Computed values

Formula & Symmetry & Functional & Remark & E$_f$ [eV per atom] & lab value \\
\hline
Sr2Pt2Al3 & C2/m & MACE-MPA-0 (machine-learned potential) & - & -0.82 & - \\
tetragonal CoSc$_4$ & I4/m & DFT (LDA) & doubtful: it includes the strain energy of another functional's geometry & -0.16 & - \\
monoclinic CuInSTe & Cc & DFT-PBEsol & - & -0.35 & - \\
monoclinic ferrous tantalate & C2/m & r²SCAN+rVV10 & doubtful: it includes the strain energy of another functional's geometry & -2.69 & - \\
tetragonal Au$_5$Cu$_4$Ge & P4/mmm & SOGGA & doubtful: it includes the strain energy of another functional's geometry & -0.03 & - \\
orthorhombic NiTi$_2$ & Cmcm & SevenNet-0 (machine-learned potential) & - & -0.28 & NiTi2 (cubic, Fd-3m): formation enthalpy = -80.8 kJ/mol (298 K) \\
triclinic FeNi$_7$Pt$_4$ & P$\bar{1}$ & DFT-PBEsol & - & -0.09 & - \\
triclinic Cl$_2$N$_3$S$_2$V & P$\bar{1}$ & r²SCAN+D3(BJ) & doubtful & -0.44 & - \\
intermetallic Zr$_{6}$In$_{4}$AlGa & I4/mmm & DFT-PBEsol & - & -0.43 & - \\
NbOBrI2 & C2 & HSE06+D3(BJ) & - & -1.44 & - \\
Nb3CrAl2C2 & P3m1 & DFT-r2SCAN & - & -0.45 & - \\
MnScBiFeO6 & R3 & DFT-PBEsol & - & -1.92 & - \\
MgOsO4 & P2/c & MACE-MPA-0 (machine-learned potential) & - & -1.72 & - \\
monoclinic Ge$_4$Ni$_3$ & C2/m & DFT (LDA) & doubtful: it includes the strain energy of another functional's geometry & -0.23 & - \\
rhombohedral FeO$_3$Tl & R$\bar{3}$ & DFT-PBEsol & not the ground state & -1.06 & - \\
RuOs2P12 & P-1 & DFT (LDA) & doubtful: it includes the strain energy of another functional's geometry & -0.48 & - \\
rhombohedral AlBr$_6$GaPb & R3 & optPBE-vdW & - & -1.19 & - \\
orthorhombic Ag$_2$AuCu$_3$In$_4$Sn$_2$ & Fmm2 & DFT-PBEsol & - & -0.02 & - \\
orthorhombic ordered Ba$_{0.5}$Sr$_{1.5}$PdAg$_3$Ga$_4$ & Fmm2 & PET-MAD-S 1.6 (machine-learned potential) & - & -0.42 & - \\
Cd5S3Te2 & Imm2 & MS-B86bl & doubtful: it includes the strain energy of another functional's geometry & -0.50 & - \\
monoclinic BaInPt$_2$Sn & P2$_1$/m & DFT-HSE06 & doubtful: it includes the strain energy of another functional's geometry & -0.86 & - \\
Sr2FeCoN4 & Cmc21 & PET-OMat-S (machine-learned potential) & - & -0.47 & - \\
tetragonal FeMn$_3$Ni$_2$ & P4/mmm & DFT-PBEsol & - & 0.08 & - \\
PdNi2Zn3 & P4/mmm & DFT-r2SCAN & - & -0.35 & - \\